Simulation summary

trigonal calcium zinc oxide (CaZnO$_2$) (P3$_1$21) was studied in HSE, where its energy of formation equals -2.2 eV per atom.

tetragonal intermetallic AgLaZnIn$_2$ (I4mm) was studied in r2SCAN+rVV10, where its energy of formation equals -0.5 eV per atom.

Within MACE-MPA-0 (machine-learned potential), MgLu2Zn (Fm-3m) is found to have an energy of formation of -0.2 eV per atom.

tetragonal intermetallic CaTaIr (P4/nmm) was studied in rev-vdW-DF2 (remark: doubtful: it includes the strain energy of another functional's geometry), where its energy of formation equals -0.4 eV per atom.

Within r²SCAN, BaScAgS2Se (Cmcm) is found to have an energy of formation of -1.7 eV per atom.

orthorhombic magnesium molybdenum oxide (Mg$_2$MoO$_5$) (Cmcm) was studied in r²SCAN, where its energy of formation equals -2.5 eV per atom.

Within AM05, tetragonal PdLaGeP (P4/nmm) (remark: doubtful: it includes the strain energy of another functional's geometry) is found to have an energy of formation of -0.9 eV per atom.

Within r²SCAN, rhombohedral calcium palladium bismuth oxide (CaPdBi$_2$O$_6$) (R3) is found to have an energy of formation of -1.4 eV per atom.